DFT results

At the DFT (r2SCAN) level, the MnP-type palladium monogermanide(110) surface (6.1 Å film) shows a mean distance to the closest neighbouring atom of 2.420 Å, a distance between the top and bottom atomic planes of the slab of 5.557 Å and a minimum interatomic distance of 2.362 Å.
According to DFT (r2SCAN), the (100) surface of TiAg4 (I4/m) (16.1 Å film) has a mean distance to the closest neighbouring atom of 2.821 Å, a distance between the top and bottom atomic planes of the slab of 15.45 Å and a minimum interatomic distance of 2.789 Å.
According to DFT (r2SCAN), the tetragonal Zr5Se4(001) surface (I4/m) (3.6 Å film) has a mean distance to the closest neighbouring atom of 2.666 Å, a distance between the top and bottom atomic planes of the slab of 2.732 Å and a minimum interatomic distance of 2.645 Å.
At the r²SCAN+D3(BJ) level, a 2D form of rhombohedral MoCu2Br6 (R-3) (1 layer) shows a mean distance to the closest neighbouring atom of 2.369 Å, a thickness between the outermost atoms of 3.061 Å and a cell length a of 6.586 Å.
According to hybrid DFT (HSE06), the trigonal PdLiRbF6(11-20) surface (P312) (5.2 Å film) has a mean distance to the closest neighbouring atom of 1.916 Å, a distance between the top and bottom atomic planes of the slab of 4.665 Å and a minimum interatomic distance of 1.697 Å.
At the DFT-PBEsol level, a film with its surfaces parallel to the (0001) planes of germanium(IV) nitride (about 8 Å thick, with As for the outermost N) shows a mean distance to the closest neighbouring atom of 1.847 Å, a thickness between the outermost atoms of 8.947 Å and a shortest interatomic distance between a substituted site and the remainder of the film of 2.461 Å.
According to DFT (r2SCAN), the (010) surface of LaSbP2 (Cm) (7.9 Å film) has a mean distance to the closest neighbouring atom of 2.615 Å and a distance between the top and bottom atomic planes of the slab of 6.631 Å.
According to DFT (r2SCAN), the tetragonal ZrHf4C5(100) surface (I4/m) (14.6 Å film) has a mean distance to the closest neighbouring atom of 2.238 Å, a distance between the top and bottom atomic planes of the slab of 13.85 Å and a minimum interatomic distance of 2.113 Å.
According to DFT-PBEsol, a (110) film of HfPd2In (about 10 Å thick, with Mg for the outermost In) has a mean distance to the closest neighbouring atom of 2.699 Å, a thickness between the outermost atoms of 7.093 Å and a shortest interatomic distance between a substituted site and the remainder of the film of 2.828 Å.
At the DFT-PBEsol level, a film with its surfaces parallel to the (10-10) planes of Pt2Nb3Ti4 (about 8 Å thick (on the ordered crystal's own axes), with Au for the outermost Pt) shows a mean distance to the closest neighbouring atom of 2.647 Å, a thickness between the outermost atoms of 6.255 Å and a shortest interatomic distance between a substituted site and the remainder of the film of 2.656 Å.
At the DFT-PBEsol level, the hexagonal SnPtU(10-10) surface (P-62m) (12.6 Å film) shows a mean distance to the closest neighbouring atom of 2.794 Å, a distance between the top and bottom atomic planes of the slab of 10.93 Å and a minimum interatomic distance of 2.732 Å.
According to DFT (r2SCAN), the tetragonal Ga3ZnY(100) surface (I4mm) (10.4 Å film) has a mean distance to the closest neighbouring atom of 2.621 Å, a distance between the top and bottom atomic planes of the slab of 8.815 Å and a minimum interatomic distance of 2.379 Å.
According to DFT-PBEsol, a film with its surfaces parallel to the (110) planes of Pt2Hf3Sc (about 8 Å thick (on the ordered crystal's own axes), with Ti for the outermost Sc) has a mean distance to the closest neighbouring atom of 2.629 Å, a thickness between the outermost atoms of 6.684 Å and a shortest interatomic distance between a substituted site and the remainder of the film of 2.623 Å.
According to DFT-PBEsol, a film with its surfaces parallel to the (100) planes of MnMgGe (about 8 Å thick, with Zn for the outermost Mg) has a mean distance to the closest neighbouring atom of 2.515 Å, a thickness between the outermost atoms of 5.973 Å and a shortest interatomic distance between a substituted site and the remainder of the film of 2.579 Å.
At the DFT (r2SCAN) level, the tetragonal GaLa3O(110) surface (P4/mmm) (8.0 Å film) shows a mean distance to the closest neighbouring atom of 2.601 Å, a distance between the top and bottom atomic planes of the slab of 5.871 Å and a minimum interatomic distance of 2.379 Å.
At the DFT (r2SCAN) level, the hexagonal tantalum heminitride(10-11) surface (P-31m) (13.4 Å film) shows a mean distance to the closest neighbouring atom of 2.107 Å, a distance between the top and bottom atomic planes of the slab of 12.45 Å and a minimum interatomic distance of 2.035 Å.
According to DFT (r2SCAN), the rhombohedral Ag2SrLi2P2(10-11) surface (R-3m) (11.0 Å film) has a mean distance to the closest neighbouring atom of 2.593 Å, a distance between the top and bottom atomic planes of the slab of 10.17 Å and a minimum interatomic distance of 2.447 Å.
At the DFT-PBEsol level, the B-tantalum(V) oxide(001) surface (8.0 Å film) shows a mean distance to the closest neighbouring atom of 1.847 Å, a distance between the top and bottom atomic planes of the slab of 9.140 Å and a minimum interatomic distance of 1.745 Å.
At the DFT (r2SCAN) level, the orthorhombic MoZrSi(001) surface (Pnma) (4.1 Å film) shows a mean distance to the closest neighbouring atom of 2.580 Å, a distance between the top and bottom atomic planes of the slab of 2.507 Å and a minimum interatomic distance of 2.494 Å.
According to DFT-PBEsol, the (110) surface of VIrAl2 (Fm-3m) (4.3 Å film) has a mean distance to the closest neighbouring atom of 2.599 Å, a distance between the top and bottom atomic planes of the slab of 2.857 Å and a minimum interatomic distance of 2.598 Å.
According to DFT (r2SCAN), the tetragonal CuAg9(110) surface (P4/m) (9.0 Å film) has a mean distance to the closest neighbouring atom of 2.778 Å, a distance between the top and bottom atomic planes of the slab of 8.056 Å and a minimum interatomic distance of 2.726 Å.
At the DFT (r2SCAN) level, the tetragonal Nb2ZrHfSi2(100) surface (I4mm) (7.6 Å film) shows a mean distance to the closest neighbouring atom of 2.697 Å, a distance between the top and bottom atomic planes of the slab of 6.079 Å and a minimum interatomic distance of 2.662 Å.
According to DFT-PBEsol, a (110) film of TiPd2Sn (about 9 Å thick, with Fe for the outermost Pd) (remark: doubtful) has a mean distance to the closest neighbouring atom of 2.501 Å, a thickness between the outermost atoms of 7.095 Å and a shortest interatomic distance between a substituted site and the remainder of the film of 2.281 Å.
At the DFT-PBEsol level, a film with its surfaces parallel to the (100) planes of ZnAuNi2 (about 8 Å thick (on the ordered crystal's own axes), with Pt for the outermost Au) shows a mean distance to the closest neighbouring atom of 2.539 Å, a thickness between the outermost atoms of 6.485 Å and a shortest interatomic distance between a substituted site and the remainder of the film of 2.536 Å.